Formula	Space group	Case	Functional	Remark	Result
clean Pd(111)	-	surface Pd atom (bonded to 9 Pd, and to Mo of the adsorbate; level with the adsorbate-free surface's top heavy atom; one of 2 alike) beside the adsorbed product of the step MoCl5 → MoCl4* + Cl*, θ = 0.95 nm⁻²	r2SCAN+rVV10	may be in another magnetic state; the product may have lower forms	shortest Pd–Pd bond 2.73 Å; length of the longest palladium–palladium bond 2.83 Å; palladium–molybdenum bond distance to the adsorbate 3.24 Å
AlN in the wurtzite structure with 25% Mg and 25% Zr cation substitution and with doped and dopant-free cation planes alternating along c	-	supercell of Al24Mg12Zr12N48, σ_ij = 0 for all components	r2SCAN+rVV10	this method missed its lab check	thickness-mode electromechanical coupling coefficient kt² 16.6 %
zinc-blende SiGe	#216	Zn substitutional on Si, an ordered alloy, charge 0, spin 1, about C3v symmetry, nucleus: Si with 4 Ge at 2.40 Å, 6.04 Å from the atom with the most spin, mean of 6 alike	r2SCAN on HSE06 geometries	probably depends on the cell's size	Voronoi spin population of the atom 0.014 electrons
baddeleyite (ZrO2)	-	N substitutional on O adjacent to a Ti substitutional on Zr, charge 0, spin 1/2, on the O site with 3 Zr at a mean 2.09 Å, about C1 symmetry, nucleus: Zr with 6 O at 2.03 to 2.28 Å and 1 N at 2.24 Å, 2.24 Å from the atom with the most spin	HSE06	hardly checked against measurements for such a metal; this charge is never the stable one; the isotropic part is numerically unsure by about 3 MHz; the isotropic part lacks core polarization	isotropic ⁹¹Zr HFCC 8.77 MHz
gas-phase dissociative ionization e⁻ + PMe2(OtBu) → PMe2 + OtBu⁺ (rearranged) + 2 e⁻	-	-	CCSD(T)//ωB97X-D3(BJ)	not checked against measurements	thermodynamic threshold (T = 0 K) 9.66 eV
one C atom on suspended 1H-WS2 monolayer with a closest-spaced top–bottom pair of S vacancies	-	-	transition-state theory on HSE06-D3(BJ) on r2SCAN+rVV10 geometries	not checked against measurements; bonds of the sheet break open; only between two bound sites, not for getting free; leaving the opening costs more; rough, by a factor of ten or more; no tunnelling	decimal logarithm of the 25 °C crossing rate in s⁻¹ over the through-sheet barrier from the as-landed state 4.8; decimal logarithm of the 400 °C crossing rate in s⁻¹ over the through-sheet barrier from the as-landed state 9.4
α-cristobalite SiO2(101) surface with 4.9 single silanol groups per nm²	-	band of the N-H stretch of NH bonded to C and Hf (one mode per cell) at the reacting site after the step O-HfCl3* + MeNH2 → O-HfCl2(NHMe)* + HCl (earlier: HfCl4 binds at O-H and loses Cl as HCl), cell area 1.6 nm²	rev-vdW-DF2	not checked against measurements; the product may have lower forms	integrated IR absorption intensity per cell, polarised along the surface normal 4.1 km/mol
HfF4 (amorphous)	-	ligand transfer F* + SnCl4 → Cl* + SnFCl3, which hands Cl to a top Hf atom (originally bonded to 6 F), 1.39 nm² surface cell	r2SCAN+rVV10	one site of one small amorphous model	Cl-Hf separation at the saddle point (bond formed in the reaction) 2.41 Å; Sn-F separation at the saddle point (bond formed in the reaction) 2.02 Å; tin-chlorine distance in the transition-state geometry, for the bond that breaks 3.11 Å; fluorine-hafnium distance in the transition-state geometry, for the bond that breaks 2.17 Å; lower bound on the imaginary frequency of the first-order saddle point 17 1/cm
Al(C2H5)3F(ads) → Al(C2H5)2F(ads) + C2H5(ads) on mixed-terminated (Al/Ru) RuAl(110)	-	-	rev-vdW-DF2	this method puts whole depositions too far uphill; a bond is so stretched that an adsorbate may be little more than its pieces	ΔE_rxn (species adsorbed separately) -0.63 eV
gaseous InH2Ph	-	name: dihydrido(phenyl)indium	G0W0@ωB97X-D3(BJ)//ωB97X-D3(BJ)	not checked against measurements	binding energy of occupied level 2, counted from the highest, with levels of like energy grouped 9.7 eV; binding energy of occupied level 3, counted from the highest, with levels of like energy grouped 10.5 eV; binding energy of occupied level 4, counted from the highest, with levels of like energy grouped 12.1 eV; binding energy of occupied level 5, counted from the highest, with levels of like energy grouped 12.5 eV; binding energy of occupied level 6, counted from the highest, with levels of like energy grouped 13.0 eV; binding energy of occupied level 7, counted from the highest, with levels of like energy grouped 14.3 eV
amorphous Ga2O3	-	O atom (neighbours Ga at 1.85 Å (which has 4 O), Ga at 1.92 Å (5 O), Ga at 1.95 Å (5 O)), defect-free, quenched sample 8, 1 eV broadening, energy scale calibrated to ZnO's measured peak	LAK with a full core hole on r2SCAN geometries	not checked against measurements; a learned potential made the glass	oxygen K-edge photoabsorption cross section at peak 1 of 3 1.20 Mb; O K-edge absorption cross section at the 2nd of 3 peaks 0.63 Mb; σ_peak (O K-edge XAS, peak 3 of 3) 0.65 Mb
ferroelectric o-phase (Pca21) Hf0.5Zr0.5O2 (001) layer between two grounded Ti-terminated TiN (111) contacts	-	8 cation planes thick, ordered alloy, at +1% biaxial strain, rock-salt TiN strained to fit the film, abrupt single-domain model, polarization counted from cubic fluorite	PBEsol with a finer k-mesh on r2SCAN+rVV10 geometries	the same calculation in r2SCAN+rVV10 missed its lab check; includes any change in the interface's bonding	switching-induced shift of the electron injection barrier (P away from minus toward the electrode) 0.05 eV